Calculated properties

## InAl3N4 (P3m1), on the lattice of InGa3N4
PBEsol results
minimum optical phonon frequency ω_min at the Γ point (imaginary modes negative): 96.76 cm⁻¹